Calculated properties

| compound | space group | system | method | remark | result |
|---|---|---|---|---|---|
| hexagonal CaY3(10-10) surface | P63/mmc, hexagonal | 12.6 Å slab | HSE06 | - | DOS near E_F (about ±0.2 eV) 1.596 states/eV per atom |
| tetragonal C3HfNbTa | P4mm, tetragonal | V_Hf (q = 0) (site 1 of 2), 48-atom host supercell, chemical potentials taken from the elemental phases | HSE06 | doubtful: it includes the strain energy of another functional's geometry | formation enthalpy 7.58 eV |
| tetragonal AuPd9Sn2 | P4/mmm, tetragonal | V_Sn (q = 0), 24-atom supercell | r²SCAN | - | DOS near E_F (about ±0.4 eV) 0.867 states/eV per atom |
| IrRhNi2 | I-4m2 | (100) surface, 3.6 Å film | LDA | - | DOS near E_F (about ±0.2 eV) 2.117 states/eV per atom |
| rhombohedral Ni2SeY2(10-11) surface | R-3m, rhombohedral | 13.4 Å slab | r²SCAN | - | WF 2.73 eV |
| cubic AlCrFeW | F-43m, cubic | Cr_Al (q = 0), 32-atom supercell | PBEsol+DMFT | - | maximum long-time d-shell magnetic moment in the paramagnetic phase 0.591 Bohr magnetons; maximum short-time (τ = 0) d-shell moment 2.009 Bohr magnetons |
| monoclinic Cu2Mg4Y3 | C2/m, monoclinic | - | HSE06 | doubtful: it includes the strain energy of another functional's geometry | formation energy per atom -0.10 eV/atom |
| Mg6Se2STe3 | P31m | - | PET-MAD-S 1.6 (machine-learned potential) | - | volume 29.2 Å³/atom |
| YRuSi | P4/nmm | neutral Y-on-Ru antisite, 24-atom cell, from the pure elements | r²SCAN | - | formation enthalpy 3.08 eV |
| ZrPt4Pd | Cmcm | (010) surface, 11.9 Å film | r²SCAN | - | WF 4.74 eV |
| monoclinic Al2AsInP2 | Cm, monoclinic | - | HSE06 | doubtful | average electron effective mass 0.33 mₑ |
| tetragonal C2MoTa | P4/mmm, tetragonal | - | PBEsol | doubtful | mixing energy relative to TaC and MoC in the Fm-3m structure 2.436 meV/atom |
| RhZn | - | (110) film, thickness of about 10 Å, with substitution of the outermost Rh by Au | HSE06 | - | calculated energy gap 0.00 eV |
| monoclinic Hf2S8SnZr | Pm, monoclinic | sheet, layer count 1 | PET-OMAD-S+D3(BJ) (machine-learned potential) | - | formation energy per atom -1.27 eV/atom |
| BaMgO2 | P3121 | - | LDA | - | formation energy per atom -2.89 eV/atom |
| GaHfSc2 | - | (110) film, ca. 9 Å thick, in the ordered crystal's own setting, outermost Ga sites occupied by Pb | vdW-DF3-opt2 | - | calculated energy gap 0.00 eV |
| monoclinic Al2As4In5Sb3 | Cm, monoclinic | As_Sb (q = 0) (next to 4 In), 28-atom supercell | HSE06 | doubtful: the run may have ended in a false, metastable or unconverged electronic or spin state | calculated width of the largest electronic gap close to E_F 0.333 eV; calculated energy separation between the highest filled and lowest empty states 0.333 eV |
| tetragonal As2SbSn4(101) surface | I-42m, tetragonal | 5.2 Å slab | r²SCAN+D3(BJ) | - | surface formation energy 0.59 J/m^2 |
| hexagonal MoN | P63/mmc, hexagonal | Ge_Mo (site 1 of 2), 1 out of 16 | AM05 | doubtful: it includes the strain energy of another functional's geometry | substitutional energy 3.19 eV |
| cubic OZn2Zr3(001) surface | P4132, cubic | 5.4 Å slab | HSE06 | - | calculated energy gap 0.00 eV |
| orthorhombic Ba2Bi2Cd(100) surface | Cmc21, orthorhombic | 5.0 Å slab | HSEsol | - | calculated direct band gap 1.353 eV |
| In2Rh2Sn | - | (10-10) film, ca. 8 Å thick, in the ordered crystal's own setting, outermost In sites occupied by Ga | HSEsol+SOC | - | calculated energy gap 0.00 eV |
| tetragonal Pd14SbSn | P4/mmm, tetragonal | Sn_Pd (q = 0) (site 4 of 5), 32-atom host supercell, chemical potentials taken from the elemental phases | r²SCAN | - | formation enthalpy -2.05 eV |
| tetragonal BCo2GeY(100) surface | I4mm, tetragonal | 7.4 Å slab | HSE12 | - | calculated energy gap 0.00 eV |